Simulation summary

[HSE06 on r2SCAN geometries] amorphous In-Ga mixed oxide with a molar In-to-Ga ratio of 1:5, Ga atom (bonded to 4 O at 1.78 to 1.88 Å), pristine structure from quench run 6 (remark: such values missed their lab check; a learned potential made the glass): C_Q(⁷¹Ga) = -16.8 MHz
[DFT-r2SCAN] a-In–Ga–Zn–O with cation ratio In:Ga:Zn = 1:4:1, Ga atom (bonded to 4 O at 1.76 to 1.99 Å), pristine structure from quench run 7 (remark: such values missed their lab check; a learned potential made the glass; the sign means little, as η is near 1): C_Q(⁷¹Ga) = -35.9 MHz, EFG asymmetry parameter η = 0.91